First-principles data

Q: What does r²SCAN ΔSCF on r²SCAN+rVV10 geometries give for a C atom (in CH3; bonded to 3 H, and to Ga of the surface) of reacted GaMe3 (split into C2H6Ga (on O) and CH3 (on Ga)) on clean β-Ga2O3(010) slab (coverage 0.73 per nm²) (remark: not checked against measurements; the surface is metastable, as it has a lower form; other products may be lower)?
A: The core-level C 1s binding-energy shift (relative to C bonded to 3 H and Ga in gaseous GaMe3) is -0.42 eV, the initial-state part of the C 1s shift (relative to C bonded to 3 H and Ga in gaseous GaMe3) is 0.79 eV and the final-state (screening) part of the C 1s shift (relative to C bonded to 3 H and Ga in gaseous GaMe3) is -1.21 eV.

Task: estimate the rev-vdW-DF2 result for the reaction Al(C2H5)(hfac)* → Al(C2H5)* + hfac* on Al/Cu-terminated θ-CuAl2(101) (hfac: hexafluoroacetylacetonate) (remark: this method missed its lab check; the surface itself rearranges).
Answer: activation barrier from the adsorbed reactant 1.36 eV

Q: What does rev-vdW-DF2 give for SiCl4 on Ni/Si-terminated NiSi(111) in the presence of preadsorbed PF3 (2.6 × 10¹⁴ cm⁻²) (1.16 nm² cell) (remark: this method missed its lab check on clean surfaces)?
A: The adsorption energy (negative if bound) is -0.38 eV and the change in adsorption energy from the clean surface (positive if weaker) is 0.02 eV.

Task: estimate the harmonic transition-state theory on rev-vdW-DF2 result for the reaction Al(acac)* → Al* + acac* on Al/Cu-terminated η2-CuAl(001) (axes b < c < a) (acac: acetylacetonate) (remark: this method missed its lab check on barriers; DFT didn't follow the whole path).
Answer: log10 of the forward rate constant in s⁻¹ (200 °C) 1.3, log10 of the forward rate constant in s⁻¹ (300 °C) 3.7, log10 of the forward rate constant in s⁻¹ (400 °C) 5.3 and log10 of the backward rate constant in s⁻¹ (300 °C, per site at unit coverages) 6.3

Task: estimate the RPBE result for diffusion of the pair of substitutional P and a vacancy on Si sites along the Σ5 (310)[001] symmetric tilt grain boundary in fluorite CoSi2 (remark: not checked against measurements; a path might leave an antisite behind; a lower path may exist).
Answer: migration barrier (along [001]) 2.01 eV, migration barrier in the easiest direction minus the bulk's 0.24 eV and migration barrier in the easiest direction minus the bulk's, plus the segregation energy -1.36 eV

Task: estimate the HSE06 on r²SCAN geometries result for F interstitial at the C-core 90° Shockley partial dislocation in silicon carbide (SiC) (space group F-43m, #216) (Burgers vector 1/6⟨112⟩, line along ⟨110⟩, glide plane (111), core structure: glide set, with the double-period reconstruction, one defect per 12.3 Å of line) (remark: not checked against measurements).
Answer: most stable charge state (at the core, Fermi level at mid-gap) 0.00 e, most stable charge state (in the bulk, Fermi level at mid-gap) 1 e, transition level above the bulk valence band (+1/0, at the core) 1.07 eV, transition level above the bulk valence band (0/-1, at the core) 1.93 eV and transition level above the bulk valence band (+1/-1, in the bulk) 1.15 eV

Task: estimate the HSE06 hybrid DFT result for Cu_Ti in antiferrodistortive STO (net spin 1 μB at charge 0 and 2 μB at charge -1, in a metastable form at charge 0) (remark: may be a broken-symmetry spin state; depends on the cell's size; may include a distortion of the host itself; from an extrapolated curve; such values missed their lab check).
Answer: relaxation energy (charge -1, from the geometry of charge 0) 1.10 eV and Huang Rhys factor (charge -1, from the geometry of charge 0) 28

Task: estimate the r2SCAN meta-GGA result for O_i near the a-ZrO2/a-Al2O3 interface (5.3 Å into the amorphous ZrO2 from interface 1, bonded to 3 Zr at charge +2, bonded to 3 Zr at charge -2, Fermi level at the VBM of amorphous ZrO2, against O2 molecules) (remark: one site in one model; not checked against measurements).
Answer: formation energy (charge 0) 0.18 eV

Task: estimate the rev-vdW-DF2 result for the band of the O-H stretch of OH bonded to Ga and In (one mode per cell) at the reacting site before the step O-H* + Si2Cl6 → O-Si(SiCl3)Cl2* + HCl (SiCl3 = trichlorosilyl) on amorphous InGaZnO4 with 6.9 OH per nm² (1.2 nm² cell) (remark: such values missed their lab check in r2SCAN+rVV10; one small patch, and a learned potential made the glass).
Answer: harmonic wavenumber 3644 cm-1

Task: estimate the HSE06 on r²SCAN geometries result for an In atom (bonded to 5 O at 2.07 to 2.22 Å) in In-Ga-Zn oxide (amorphous, 10:1:1 metal atomic ratio) (defect-free, quenched sample 5) (remark: such values missed their lab check, which had only other elements; a learned potential made the glass).
Answer: quadrupole coupling C_Q of ¹¹⁵In 180 MHz

Task: estimate the BEEF-vdW on rescaled rev-vdW-DF2 geometries result for diffusion of subsurface H toward the Sc-terminated ScSi(010) surface (axes c < a < b, the most weakly bound atom of an adsorbed layer of 10.3 H atoms/nm² (6 per cell), with the others left on the surface, from its most stable site up to 2.15 Å deep to that on the surface) (remark: not checked against measurements).
Answer: overall barrier (without zero-point energy) 0.41 eV

Task: estimate the HSE06 hybrid DFT result for a Si dangling bond (backed by three O) with B in place of the Si near the interface of SiO2 on Si0.5Ge0.5(001) strained to Si (3.2 Å into the amorphous SiO2 from interface 2) (remark: one site in one model; not checked against measurements).
Answer: passivation reaction energy (negative if exothermic) exchanging atoms with α-rhombohedral B and Si (Fermi level at mid-gap of Si0.5Ge0.5) -1.14 eV

Q: What does HISS give for missing O atom near the interface of amorphous HfO2 with amorphous Al2O3 (4.1 Å into the amorphous HfO2 from interface 1, at a site bonded to 3 Hf) (remark: one site in one model; the glass itself may hold the carrier; the same calculation in HSE06 missed its lab check)?
A: The transition level above valence band of amorphous HfO2 (0/-1) is 5.61 eV and the transition level above valence band of amorphous HfO2 (-1/-2) is 5.78 eV.

Task: estimate the r2SCAN meta-GGA result for an In atom (bonded to 5 O; 3.11 Å from the defect) at interstitial H (charge +1; as a hydroxyl; nearest metals Ga at 2.4 Å, Ga at 2.5 Å, In at 2.7 Å, Ga at 2.9 Å and Ga at 3.0 Å) in In-Ga-Zn oxide (amorphous, 2:3:1 metal atomic ratio) (remark: such values missed their lab check, which had only other elements; a learned potential made the glass).
Answer: quadrupole coupling C_Q of ¹¹⁵In 201 MHz and field-gradient asymmetry η 0.46

Q: What does r²SCAN+rVV10 give for one He atom in glassy GeO2 (at one cell's bottleneck, in a ring of 7 Ge and 7 O atoms, centred 2.27 Å from the nearest atom of the undisturbed glass, closest contact He to O 2.55 Å, at the transition state) (remark: a learned potential made the glass)?
A: The Bader charge of He is -0.02 e, the largest displacement of an atom of the glass is 0.33 Å and the strain energy of the glass is 0.05 eV.

Task: estimate the r²SCAN on HSE06 geometries result for a nearest-neighbor Hf_In–Zn_In pair in bixbyite indium(III) oxide (space group Ia-3, #206) (charge +1, spin 1/2, on the In site with 6 O at a mean 2.19 Å and the In site with 6 O at a mean 2.19 Å, about C1 symmetry, nucleus: In with 6 O at 2.16 to 2.24 Å, 2.24 Å from the atom with the most spin) (remark: a lower, rearranged state exists).
Answer: quadrupole coupling eQVzz/h of ¹¹⁵In 144 MHz and net spin on the atom (in its Voronoi cell) -0.003 electrons